Sn2Sb2Te5 (Cm) was studied in DFT-PBEsol, where its lattice parameter a equals 13.68 angstrom, its lattice parameter b equals 6.186 angstrom, its c-axis length equals 9.686 angstrom, its mass per unit volume equals 6.395 g/cm³, its ⟨d_NN⟩ equals 2.969 angstrom and its lattice angle β of the conventional cell equals 134.8 °.

GaBNP (R3m) was studied in DFT-PBE, where its lattice parameter a equals 3.224 angstrom, its c-axis length equals 16.05 angstrom, its mass per unit volume equals 4.330 g/cm³, its ⟨d_NN⟩ equals 1.780 angstrom and its closest atom–atom distance equals 1.569 angstrom.

Within DFT-PBE, Ni3Pd2Pt3Si4 (Pm) is found to have a lattice parameter a of 6.293 angstrom, a lattice parameter b of 3.598 angstrom and a c-axis length of 7.174 angstrom.

Nb at the Hf position in Ti2HfN3 (P-3m1) (1-in-4 replacement) was studied in DFT-PBE, where its lattice parameter a equals 3.078 angstrom, its c-axis length equals 7.499 angstrom, its average nearest-neighbor distance at the 6-coordinate dopant site equals 2.233 angstrom and its per-atom volume change ΔV/V_0 equals -0.837 %.

Within r2SCAN+D3(BJ), Mo at the W position (site 2 of 2) in ReW2NbS8 (Pmm2) (1-in-4 replacement) is found to have a lattice parameter a of 3.236 angstrom, a lattice parameter b of 11.98 angstrom, a c-axis length of 5.548 angstrom, an average nearest-neighbor distance at the 6-coordinate dopant site of 2.412 angstrom and a per-atom volume change ΔV/V_0 of -0.116 %.

Pt2GeSi (Pmn2_1) was studied in DFT-PBEsol, where its lattice parameter a equals 3.638 angstrom, its lattice parameter b equals 5.707 angstrom, its c-axis length equals 5.982 angstrom, its mass per unit volume equals 13.13 g/cm³, its ⟨d_NN⟩ equals 2.458 angstrom and its closest atom–atom distance equals 2.420 angstrom.

Within rev-vdW-DF2, Ta substituting for W in WMoSe2Te2 (P-6m2) (1 in 4) is found to have a lattice parameter a of 3.425 angstrom, a c-axis length of 13.53 angstrom, an average nearest-neighbor distance at the 6-coordinate dopant site of 2.599 angstrom and a per-atom volume change ΔV/V_0 of 0.085 %.

Within DFT-PBE, hafnium zirconate (Cmmm) is found to have a lattice parameter a of 6.903 angstrom, a lattice parameter b of 6.920 angstrom, a c-axis length of 3.248 angstrom, a mass per unit volume of 7.144 g/cm³, a ⟨d_NN⟩ of 2.108 angstrom and a closest atom–atom distance of 2.108 angstrom.

Fe2CsSiAs (I4mm) was studied in DFT-PBEsol, where its lattice parameter a equals 3.661 angstrom and its c-axis length equals 15.49 angstrom.

Sb at the Si position (next to 4 Sn) in Sn2GeSi (P3m1) (1-in-8 replacement) was studied in DFT-r2SCAN, where its lattice parameter a equals 4.317 angstrom, its c-axis length equals 14.20 angstrom, its average nearest-neighbor distance at the 4-coordinate dopant site equals 2.838 angstrom and its per-atom volume change ΔV/V_0 equals 2.292 %.

Sn7S2Se5 (C2/m) was studied in DFT-PBEsol, where its lattice parameter a equals 18.18 angstrom, its lattice parameter b equals 4.173 angstrom, its c-axis length equals 10.17 angstrom, its mass per unit volume equals 5.984 g/cm³, its ⟨d_NN⟩ equals 2.917 angstrom and its lattice angle β of the conventional cell equals 111.9 °.

Within DFT-PBEsol, a sheet of Sb4AsTe4Br is found to have a lattice parameter a of 4.169 angstrom, a lattice parameter b of 7.206 angstrom and a vertical height h between the lowest and highest atoms of 7.472 angstrom.